Compound & System & Theory & Remark & E(most strongly bound state found) − E(separated reactants) [eV] & E(separated products) − E(most strongly bound state found) [eV] \\
\hline
(01-12) surface of α-AlF₃ at its pentacoordinate site & ligand transfer F* + Al(CH3)3 → CH3* + AlF(CH3)2, which hands CH3 to a top Al atom (originally bonded to 5 F), surface area of 1.92 nm² per cell & r2SCAN+rVV10 & not checked against measurements & -2.42 & 3.14 \\
hexacoordinate site on the (100) face of ScF₃ & ligand transfer F* + Hacac → acac* + HF, which hands acac to a top Sc atom (originally bonded to 6 F), surface area of 1.62 nm² per cell & rev-vdW-DF2//r2SCAN+rVV10 & not checked against measurements & -1.87 & 1.16 \\
fluorinated monoclinic HfO₂(-111) surface at a F coverage of 18.3 nm⁻² & ligand transfer F* + Al(C2H5)3 → C2H5* + AlF(C2H5)2, which hands C2H5 to a top Hf atom (originally bonded to 5 F and 3 O), surface area of 1.31 nm² per cell & r2SCAN+rVV10 & not checked against measurements; the starting site has a lower form; the surface is metastable, as it has a lower form & -2.05 & 2.20 \\